crystal; space group; system; method; remark; result
PdGeF₆ (0001); No. 148; terminated by a half layer of Pd, with 3 F beneath; DFT (r2SCAN); -; "filled surface states above valence top 0.88 eV; empty surface states below conduction bottom 0.20 eV; tensile surface stress averaged over directions -0.5 N/m"
MoCaO₄ (101); No. 141; O-terminated, with Mo, O and 2 O beneath, from the bulk band edges; hybrid DFT (HSE06); -; ionization energy 10.37 eV
BiMg₂O₆P; No. 62; lithium substitutional on magnesium, site 4c at 0.41 0.25 0.8; DD-RSH-CAM; further charges may be stable; "transition level above valence band (0/-1) 1.63 eV; transition level below conduction band (0/-1) 4.92 eV"
C₁₂H₈MnN₄S₂ (110); No. 15; terminated by 2 H (out of C₃H₂NS), with 2 C, C₂H₂, CNS, H, H, CH, C₃NS (out of C₃H₂NS) and C beneath, from the bulk band edges; r²SCAN+rVV10; -; electron affinity 2.67 eV
Y₀.₅Fe₀.₅Pd₃; No. 221; disordered solid solution; DFT (r2SCAN); -; "mixing energy 33.6 meV/atom; interaction parameter 0.538 eV per shared site; net spin moment 0.55 μB/atom; density 10.29 g/cm³; volume above Vegard's law 0.4 %"
diamond-cubic C; -; migration of the tungsten interstitial, neutral; DFT (r2SCAN); -; migration barrier (in all three dimensions) 4.09 eV
SnMg₆O₈; No. 225; tin on the magnesium site; r²SCAN with HSE06 band edges; "further charges may be stable; The perfect crystal gains by a distortion that a defect or a carrier set off in another calculation, so it is probably unstable at 0 K, and these numbers are for the undistorted form"; emission width at 300 K (hole capture at charge 0) 0.78 eV
RhIn₀.₅Al₀.₅; No. 221; disordered solid solution; DFT (r2SCAN); -; "mean nearest neighbour distances (Rh–Al) 2.64 Å; mean nearest neighbour distances (Rh–In) 2.74 Å"